First-principles data

Task: estimate the DFT (r2SCAN) result for the 96 O atoms in amorphous InGaZnO4 of low density (5.53 g/cm³) (defect-free, quenched sample 3) (remark: not checked against measurements; a learned potential made the glass).
Answer: average initial-state O 1s binding energy shift of the 4 atoms bonded to 2 In and 1 Zn, relative to the average over all O atoms -0.39 eV, average initial-state O 1s binding energy shift of the 4 atoms bonded to 2 In and 2 Zn, relative to the average over all O atoms 0.04 eV, initial-state O 1s core-level shift (CLS) from the mean binding energy of all O sites, averaged over the 6 with 3 In nearest neighbours -0.31 eV, average initial-state O 1s binding energy shift of the 7 atoms bonded to 3 In and 1 Ga, relative to the average over all O atoms 0.13 eV, average initial-state O 1s binding energy shift of the 5 atoms bonded to 3 In and 1 Zn, relative to the average over all O atoms 0.10 eV and average initial-state O 1s binding energy shift of the 11 atoms bonded to 1 In and 2 Ga, relative to the average over all O atoms 0.14 eV

Q: What does ωB97M-V/SMD//B3LYP-D4 give for the second transition state in the aqueous cleavage of the Si-O bond of Si(OSiH3)2(OH)-OSiH3 (a cluster model of SiO2) by HF with H3PO4 (3 further explicit waters, etchant at 1 mol/L, its parts already together, associative path; at this point: H transfer)?
A: The Si–O(leaving group) Wiberg bond index is 0.46, the IAO charge on the central Si atom is 1.91 e and the IAO charge on the leaving O is -0.91 e.

Task: estimate the r2SCAN on HSE06 geometries result for the vacancy-O pair (v_Ga–O_As) in zinc-blende GaAs (charge -1, spin 1/2, about Cs symmetry).
Answer: total spin population on the As atoms 0.84 electrons, total spin population on the Ga atoms 0.15 electrons and total spin population on the O atoms 0.00 electrons

Q: What does ωB97M-V/SMD//B3LYP-D4 with no outer waters give for aqueous [Ce(SO4)(OH)(H2O)6] (dodecahedral, doublet, ligand bound by 1 sulfuryl O; ligand, in any protonation state: sulfate)?
A: The intrinsic atomic orbital (IAO) charge of the Ce atom is 1.38 e, the total IAO charge on coordinated SO₄ is -1.56 e, the IAO charge per coordinated H2O (avg.) is 0.11 e, the intrinsic atomic orbital (IAO) charge of the hydroxo ligand is -0.51 e, the highest IAO charge on any H atom is 0.427 e and the integrated spin density on Ce is 1.01.

Task: estimate the ωB97M-V/C-PCM//B3LYP-D4 result for Si-N bond breaking by H2O (H₃PO₄-assisted, aqueous, Si3N4 cluster model Si(NHSiH₃)(NH₂)₂-NH₂) (3 further explicit waters, etchant at 1 mol/L, an alternative to the lowest path found, associative path) (remark: this method missed its lab check; ωB97M-V's Si-N barriers are far below those from measured etch rates).
Answer: Gibbs energy of activation at 25 °C taken as the largest increase from the reactants or any preceding minimum 41.3 kJ mol⁻¹

Task: estimate the ωB97M-V/SMD//B3LYP-D4 result for the aqueous Si(NH₂)(OH)₂-OSiH₃ + H₃PO₄ reaction (Si–O cleavage, silicon oxynitride cluster model) (3 further explicit waters, etchant at 1 mol/L, associative path) (remark: this method missed its lab check; no saddle was found, so a constrained structure stands in for it).
Answer: Gibbs free energy of the first transition state (Si-O bond formation) relative to the separated reactants at 25 °C 7.6 kJ mol⁻¹

Task: estimate the LAK on r2SCAN geometries result for an In atom (bonded to 5 O; 2.72 Å from the defect) at interstitial H (charge +1; as a hydroxyl; nearest metals Zn at 2.5 Å, In at 2.6 Å, In at 2.7 Å, In at 3.1 Å and Ga at 3.2 Å) in amorphous In-Ga-Zn-O (In:Ga:Zn = 5:1:6) (remark: such values missed their lab check, which had only other elements; a learned potential made the glass).
Answer: ¹¹⁵In quadrupolar coupling constant C_Q -195 MHz

Task: estimate the r2SCAN-D4//ωB97X-D3(BJ) result for the gas-phase electron-impact dissociative ionization RuOF₄ + e⁻ → F⁺ + RuOF₃ + 2e⁻ (remark: not checked against measurements).
Answer: E_th (thermochemical, 0 K) 20.83 eV

Task: estimate the transition-state theory on r2SCAN+rVV10 result for the reaction Hf(NMe2)4 → HfC8H24N4(H2)* (in which the surface's O-H bond parts, with what it took from the surface in brackets; Hf(NMe2)4 = tetrakis(dimethylamido)hafnium) at a full inhibitor layer of acetic acid (bound by AcOH + OH* → C2H3O2* + H2O; 3.4 per nm²), less one molecule per cell, on amorphous WO3 with 4.1 OH per nm² (a model of tungsten's native oxide) (1.46 nm² cell, gas at 10 Pa) (remark: not checked against measurements; one patch of a glass that a learned potential made; with estimated vibrations).
Answer: log10(ν / s⁻¹) of the reaction out of the adsorbed state at 250 °C 13.1 and common logarithm of the forward reaction rate coefficient (per second, from the adsorbed state) at 250 °C 6.1

Q: What does transition-state theory on rev-vdW-DF2//r2SCAN+rVV10 give for phenylphosphonic acid adsorbed on methylated a-SiO₂ representing SiOCH, with surface densities of 2.8 nm⁻² for Si-CH₃ and 1.4 nm⁻² for OH (1.45 nm² cell) (remark: not checked against measurements; one patch of a glass that a learned potential made; the slab may have a lower form)?
A: The Arrhenius activation energy of molecular desorption at 250 °C is 1.23 eV, the log10 k_des (k_des in s⁻¹) for desorption of the intact molecule at 150 °C is 4.6, the log10 k_des (k_des in s⁻¹) for desorption of the intact molecule at 250 °C is 7.4, the log10 k_des (k_des in s⁻¹) for desorption of the intact molecule at 350 °C is 9.3 and the log10 k_des (k_des in s⁻¹) for desorption of the intact molecule at 450 °C is 10.6.

Task: estimate the ωB97M-V/C-PCM//B3LYP-D4 result for the cleavage of the Si–N bond of the silicon nitride cluster model Si(OH)₂F-NHSiH₃ by HF in aqueous solution (3 further explicit waters, etchant at 1 mol/L, associative path) (remark: this method missed its lab check).
Answer: ΔG_PC relative to isolated reactants (T = 25 °C) -39.4 kJ mol⁻¹

Q: What does r2SCAN+rVV10 give for an m-HfO₂ (010) slab in vacuum (P21/c, 6 cation layers) (1×2 cell, bare) (remark: not checked against measurements)?
A: The cation sublattice layer spacing L1–L2 (L1 at the surface, both faces averaged) is 2.380 Å, the cation sublattice layer spacing L2–L3 (L1 at the surface, both faces averaged) is 2.642 Å and the cation sublattice layer spacing L3–L4 (L1 at the surface, both faces averaged) is 2.571 Å.

Task: estimate the DFT (r2SCAN) result for an In atom (bonded to 6 O; 2.65 Å from the defect) at an O vacancy holding one H (charge -1; as H on metal; the missing O was bonded to 1 In, 1 Ga and 1 Zn; nearest metals Ga at 1.4 Å, In at 1.8 Å, Zn at 2.2 Å, In at 3.2 Å and Zn at 3.3 Å) in amorphous In-Ga-Zn-O (In:Ga:Zn = 4:2:3) (remark: not checked against measurements; a learned potential made the glass; it may ionize in a larger cell; metals trap two of the electrons, and in HSE06 such forms are almost never as stable as charge +1; without the cell's charged background, about 0.2 eV higher per unit of positive charge; with the core hole its sign may differ).
Answer: In 1s binding energy shift without final-state effects, relative to the In average in the defect-free film -0.11 eV and initial-state In 1s core-level shift (CLS) from the same atom's binding energy in the pristine structure 0.29 eV

Task: estimate the rev-vdW-DF2 result for NH₂/Ir(111) with 1.9 acac nm⁻² preadsorbed (1.61 nm² cell, acac: acetylacetonate).
Answer: shortest N-Ir distance (adsorbate N, surface Ir) 2.10 Å and length of the N–H bond in the adsorbed state 1.02 Å

Q: What does binary-encounter-Bethe (BEB) theory on Hartree-Fock orbitals with an ωB97M-V threshold give for gaseous SiCl(OH)2 (name: chlorodihydroxosilicon) (remark: not checked against measurements)?
A: The total electron-impact ionization cross section at 10 eV is 0.168 Å², the total electron-impact ionization cross section at 12 eV is 0.382 Å², the total electron-impact ionization cross section at 15 eV is 1.03 Å², the total electron-impact ionization cross section at 20 eV is 2.84 Å², the total electron-impact ionization cross section at 30 eV is 5.72 Å² and the total electron-impact ionization cross section at 50 eV is 8.28 Å².

Q: What does r2SCAN-D4//ωB97X-D3(BJ) give for the gas-phase dissociation RuCl2(OH) → RuCl2 + OH (remark: not checked against measurements; a ground state's spin is unsure)?
A: The bond dissociation energy at 0 K is 2.76 eV.

Q: What does DFT (r2SCAN) give for a Zn atom (bonded to 3 O; to 4 O without the defect; 1.81 Å from the defect) at an O vacancy holding one H (charge -1; as H on metal; the missing O was bonded to 1 Ga and 2 Zn; nearest metals Ga at 1.5 Å, Zn at 1.7 Å, Zn at 1.8 Å, Zn at 2.7 Å and Ga at 3.3 Å) in amorphous In-Ga-Zn oxide (In:Ga:Zn = 1:3:6) (remark: not checked against measurements; a learned potential made the glass; metals trap two of the electrons, and in HSE06 such forms are almost never as stable as charge +1; without the cell's charged background, about 0.2 eV higher per unit of positive charge; with the core hole its sign may differ)?
A: The Zn 1s binding energy shift without final-state effects, relative to the Zn average in the defect-free film is 0.51 eV and the initial-state Zn 1s core-level shift (CLS) from the same atom's binding energy in the pristine structure is 0.60 eV.

Q: What does rev-vdW-DF2 give for CuCl adsorbed on Al-terminated θ-CuAl2(001) precovered with 2.7 Al per nm² (1.46 nm² cell) (remark: this method missed its lab check on clean surfaces; the surface itself rearranges; an adsorbed state may be short-lived)?
A: The surface binding energy of the adsorbate, E_b (negative if bound) is -3.86 eV.

Q: What does ωB97M-V//ωB97X-D3(BJ) give for the Ta(CF₃)Cl₃ + Cl⁺ dissociation channel of isolated Ta(CF₃)Cl₄⁺ (remark: not checked against measurements)?
A: The ΔE_diss(0 K) is 7.48 eV.

Q: What does DFT (PBEsol) give for a (111)-oriented SrTiO₃/SrHfO₃ perovskite superlattice (1 and 1 cation planes in turn, stress-free, space group P21/c, pseudocubic axes a ≤ b ≤ c) (remark: the same calculation in PBEsol on the r2SCAN+rVV10 structure missed its lab check)?
A: The ε_∞ along a is 5.23, the high-frequency dielectric constant along b is 5.25 and the optical permittivity ε_∞ along c is 5.25.

Q: What does r2SCAN+rVV10 give for ytterbium-doped ZrO₂, monoclinic P21/c polymorph, 6.25% cation-site substitution, 1.56% of O sites vacant as compensation (stress-free, one quasi-random Zr30Yb2O63 cell) (remark: not checked against measurements)?
A: The shortest pseudocubic lattice parameter is 5.146 Å, the b_pc (a_pc ≤ b_pc ≤ c_pc) is 5.238 Å and the long-axis lattice parameter of the pseudocubic cell is 5.304 Å.

Task: estimate the RPBE result for MgO [Fm-3m] (in shear on (110) along [1-10], other stresses relaxed) (remark: the same calculation in r2SCAN missed its lab check; in r2SCAN an instability sets in before the peak).
Answer: theoretical strength in shear τ_th (first local maximum of the Cauchy stress) 11.4 GPa

Task: estimate the ωB97M-V//ωB97X-D3(BJ) result for the gas-phase dissociative ionization e⁻ + SiMe2Cl2 → SiMeCl2 + CH3⁺ + 2 e⁻ (remark: not checked against measurements).
Answer: E_th (thermochemical, 0 K) 13.79 eV

Q: What does rev-vdW-DF2 give for an ordered monolayer of the alcohol C18H38O (R-OH → RO* + ½ H2, R = octadecyl) on bare Ru(0001) (3.97 molecules per nm², 1 per cell) (remark: this kind of calculation missed its lab check)?
A: The d_SAM (top uncoated-surface atom to top adsorbate atom, excl. H) is 17.8 Å.

Q: What does r2SCAN+rVV10//rev-vdW-DF2 give for an adsorbate layer of PF₃ on Mo₅Si₃(110) with Si termination (1.01 nm² cell) (remark: not checked against measurements; at best metastable in rev-vdW-DF2; a forced packing, past saturation)?
A: The mean adsorption energy per adsorbate at 6.0 per nm² (negative values mean binding) is -0.69 eV.

Task: estimate the ωB97X-D3(BJ) result for the transition state for the protolysis reaction TiI₄ + (CH₃)₂NNH₂ → Ti(CH₃N(CH₃)NH)I3 + HI in the gas phase (singlet path).
Answer: imaginary-mode wavenumber (magnitude) 37 cm^-1 and overall charge on the first reactant's atoms by Hirshfeld (stockholder) partitioning -0.44 e

Q: What does HISS give for a Si dangling bond (three C back bonds) near the interface of SiO₂ with the polar faces of 4H-SiC (0.8 Å into the 4H-SiC from interface 1, the Si face, (0001), of 4H-SiC against SiO2) (remark: one site in one model; the same calculation in HSE06 failed its lab check)?
A: The (+1/0) charge transition level above the VBM of 4H-SiC is 1.99 eV and the (0/-1) charge transition level above the VBM of 4H-SiC is 3.54 eV.

Q: What does r2SCAN with HSE06 band edges give for N on O's site in Dy2O3 [Ia-3] (with the pure elements as reservoirs) (remark: the guest's 4f shell is frozen; not checked against measurements)?
A: The formation energy (E_F = E_g/2) is 5.38 eV and the thermodynamically stable charge state at E_F = E_VBM + E_g/2 is -1 e.

Task: estimate the RPBE//rev-vdW-DF2 result for the elementary step Rh(C₂H₄)(acac)* → Rh(C₂H₄)* + acac* over the Rh(211) slab (acac: acetylacetonate).
Answer: forward activation barrier from the adsorbed reactant 0.16 eV

Task: estimate the DFT (r2SCAN) result for a Ga atom (bonded to 4 O; 2.95 Å from the defect) at an O vacancy holding one H (charge -1; as H on metal; the missing O was bonded to 3 Ga; nearest metals Ga at 1.7 Å, Ga at 1.8 Å, Ga at 2.5 Å, Ga at 3.0 Å and Ga at 3.7 Å) in amorphous Ga₂O₃ (remark: such values missed their lab check; a learned potential made the glass; metals trap two of the electrons, and in HSE06 such forms are almost never as stable as charge +1).
Answer: C_Q (e²qQ/h) of ⁷¹Ga 33.0 MHz and η (EFG) 0.87

Q: What does HISS give for a Si dangling bond (backed by two Si and one O) near the interface of HfO2 on Si(001) (0.4 Å into the Si from interface 1, the upper (001) face of Si against HfO2, total charge +1, reaction: Si-H + H on an anion → bare Si + H2) (remark: one path at one site in one model; the same calculation in HSE06 missed its lab check)?
A: The initial-state energy relative to the isolated neutral dangling bond, gas-phase H₂ and a hole at the Si valence-band maximum is -2.90 eV.

Q: What does r2SCAN+rVV10//rev-vdW-DF2 give for the dissociation of adsorbed NH into adsorbed H and N on Al-terminated RuAl(100) (remark: the same calculation in rev-vdW-DF2 missed its lab check)?
A: The forward activation barrier from the adsorbed reactant is 1.54 eV.